{"compound": "Al4Mn", "system": "(110)-oriented slab, about 9 Å thick ({210} on the underlying cubic axes), with Ga for the outermost Al", "method": "r2SCAN", "average DOS within approximately ±0.2 eV of the Fermi level [states/eV per atom]": 0.592, "spin polarization near E_F [%]": -8.13, "largest on-site spin moment [μB]": 3.035}
{"compound": "CdPb2S3", "space_group": "Immm", "system": "(001) surface, 6.1 Å film", "method": "LAK", "remark": "doubtful: it includes the strain energy of another functional's geometry", "surface energy [J/m^2]": 0.53}
{"compound": "Br2Cl2Cs2I2Ta", "space_group": "Fmmm", "method": "PBEsol", "remark": "doubtful: a missing or small moment may come from starting with too little spin, or none", "average DOS within approximately ±0.4 eV of the Fermi level [states/eV per atom]": 0.749}
{"compound": "C54 titanium digermanide", "system": "(010) surface, 10.7 Å film", "method": "LDA", "average DOS within approximately ±0.2 eV of the Fermi level [states/eV per atom]": 0.526}